At the r2SCAN meta-GGA level, Al<sub>8</sub>Cu<sub>4</sub>Tb in I4/mmm shows a density of states at the Fermi level of 0.25 per eV per atom.

At the r2SCAN meta-GGA level, Ga<sub>2</sub>Cu<sub>2</sub>PdIrTi<sub>2</sub> in P-4m2 shows a density of states at the Fermi level of 0.53 per eV per atom.

At the r2SCAN meta-GGA level, SrLaAuZn in F-43m shows a density of states at the Fermi level of 0.67 per eV per atom.

According to r2SCAN meta-GGA, Ga<sub>5</sub>Rh<sub>6</sub>Y in Cmmm has a density of states at the Fermi level of 0.34 per eV per atom.

According to r2SCAN meta-GGA, Au<sub>7</sub>Cu<sub>2</sub> in P-62m has a density of states at the Fermi level of 0.26 per eV per atom.

According to r2SCAN meta-GGA, Co<sub>3</sub>MnYB in P6/mmm has a density of states at the Fermi level of 0.61 per eV per atom.

At the r2SCAN meta-GGA level, V<sub>3</sub>AsN in Cmcm shows a density of states at the Fermi level of 0.60 per eV per atom.

According to r2SCAN meta-GGA, Y2Ni3 in Immm has a density of states at the Fermi level of 0.97 per eV per atom.